First-principles data

Within ωB97M-V//ωB97X-D3(BJ), the gas-phase dissociation AlCl3(NCMe)⁺ → AlCl2(NCMe) + Cl⁺ (NCMe: acetonitrile) (remark: not checked against measurements) is found to have a 0 K dissociation energy of 8.54 eV.

Within r2SCAN+rVV10//rev-vdW-DF2, the reaction RuCp2* → Ru(Cp)* + (Cp)* on Ru(0001) precovered with 10.1 O per nm² (1.59 nm² of surface per periodic cell) (remark: the same calculation in rev-vdW-DF2 missed its lab check on clean surfaces' barriers; DFT didn't follow the whole path; it binds differently on the clean surface; the clean surface's value is doubtful) is found to have a transition-state energy relative to that on the clean surface, both referenced to the gas phase of 1.06 eV.

Pt$_\text{i}$ in α-silicon nitride (P31c) was studied in r²SCAN (remark: the spin is unsure; a lower state may be missing), where its unpaired-electron count n$_{unp}$ at a net charge of +2 equals 0.0, its unpaired-electron count n$_{unp}$ at a net charge of +1 equals 1, its unpaired-electron count n$_{unp}$ at a net charge of 0 equals 0.0, its unpaired-electron count n$_{unp}$ at a net charge of -1 equals 1, its unpaired-electron count n$_{unp}$ at a net charge of -2 equals 0.0 and its unpaired-electron count n$_{unp}$ at a net charge of -4 equals 0.0.

the gas-phase reaction MoO2(tBu-amd)2 → MoO2(tBu-amd) + tBu-amd (tBu-amd: N,N'-di-tert-butylacetamidinato) was studied in a collision-limit estimate on r2SCAN-D4//PBE0-D3(BJ) (remark: not checked against measurements), where its log10 of an upper bound on the high-pressure rate constant in s⁻¹ at 200 °C equals -3.8, its log10 of an upper bound on the high-pressure rate constant in s⁻¹ at 300 °C equals 0.8 and its log10 of an upper bound on the high-pressure rate constant in s⁻¹ at 400 °C equals 4.1.

the decomposition of surface-bound CH$_{2}$ to surface-bound CH and hydrogen adatom on Mo(111) was studied in optB88-vdW//rev-vdW-DF2 (remark: not checked against measurements), where its reaction energy relative to isolated adsorbed species, without coadsorbate interactions equals -0.43 eV.

Within r2SCAN+rVV10, tricarbonyl(trimethylenemethane)ruthenium adsorbed on a full inhibitor layer of trimethoxy(propyl)silane (bound by Si(nPr)(OMe)3 → SiC5H13O2* + CH3O*; 1.7 per nm²), less one molecule per cell, on pristine (100) surface of TiN (cell footprint 1.78 nm²) (remark: not checked against measurements) is found to have an adsorption energy for molecular (undissociated) adsorption, negative if favorable of -1.69 eV.

Within RPBE on r2SCAN geometries, a recoiling O atom in Si2N2O (sinoite structure, axes c < b < a, bonded to 2 Si, 200-atom cell at 0 K, kicked along [0.34 -0.12 -1], 70° from pointing at a bonded neighbour, on a line that passes 0.9 Å from the N atom 3.4 Å ahead, one trajectory after a recoil of 10.9 eV) (remark: not checked against measurements) is found to have a max. PE over trajectory frames (perfect lattice taken as zero) of 8.51 eV.

Within r2SCAN+rVV10//rev-vdW-DF2, the sublimation 1/2 Al2(OSiMe3)2H4(s) → AlC3H11OSi(g) (molecular crystal in the C2/c structure, primitive cell of 2 formula units) (remark: the same calculation in rev-vdW-DF2 missed its lab check on differences between like compounds) is found to have an electronic sublimation energy (no vibrational corrections) of 191.0 kJ mol⁻¹ and a ΔH$_{subl}$ at 298 K (est., static energy less 2RT) of 186.0 kJ mol⁻¹.

Within r2SCAN+rVV10, the reaction Si-O + CH3OH → Si-OCH3 + H-O of one molecule with one Si-O bond in OSG (SiCOH) with two methyl groups per three Si atoms (modeled as Si$_{27}$C$_{18}$O$_{45}$H$_{54}$) (at one 1.63 Å bond picked for a low transition state and for a low product, with the attacked Si bonded to 4 O, and the leaving O to 2 Si at an angle of 126° to the bond, at the transition state) (remark: the glass is a bond-switching model) is found to have a net Bader charge of the silicon atom under attack of 3.26 e, an atoms-in-molecules (AIM) net charge of the leaving oxygen of -1.55 e, a net atomic charge of the molecule's O from Bader analysis of -1.32 e and a partial charge (Bader) on the transferred H of 0.64 e.

Pca2_1 ZrO$_{2}$:Ge with 3.12% Ge on the cation sublattice and 3.12% uncompensated O vacancies on the O sublattice (zero stress, single Zr$_{31}$GeO$_{62}$ SQS, single domain, axis 1 ∥ long axis, axis 3 ∥ P (fluorite reference)) was studied in LDA (remark: not checked against measurements), where its piezoelectric coefficient d$_{33}$ equals -4.0 pm/V, its piezoelectric coefficient d$_{31}$ equals -0.3 pm/V, its piezoelectric coefficient d$_{32}$ equals -4.1 pm/V, its piezoelectric coefficient d$_{15}$ equals -1.9 pm/V, its piezoelectric coefficient d$_{24}$ equals 9.3 pm/V and its d33,f piezo coefficient of a clamped thin film (c-axis direction) equals -5.56 pm/V.

Within r²SCAN, 1/2[1$\bar{1}$0](111) slip in BAs (boron arsenide) (F$\bar{4}$3m) (shuffle-set slip, in-plane biaxial strain of −2% (negative = compressive)) (remark: not checked against measurements) is found to have a γ$_{usf}$, relaxed parallel as well as perpendicular to the slip plane of 2956 mJ/m² and a normalized displacement at the GSFE curve maximum, with sideways relaxation also allowed of 0.5.

Within scalar-relativistic r2SCAN, an isolated pair of neutral N and Ge atoms (lowest electronic state found) is found to have an E(next) − E(lowest) for the electron configurations found at R = 0.6 Å of 0.12 eV, an E(next) − E(lowest) for the electron configurations found at R = 0.7 Å of 0.08 eV, an E(next) − E(lowest) for the electron configurations found at R = 0.8 Å of 0.80 eV and an E(next) − E(lowest) for the electron configurations found at R = 1.5 Å of 0.84 eV.